Computed values

DFT (r2SCAN) run on tetragonal B2Lu3N3Ni2 (space group I4/mmm) finished: density = 10.38 g/cm³, energy above competing phases = 2 meV/atom, cohesive energy = 6.29 eV/atom, states at Fermi level = 0.24 per eV per atom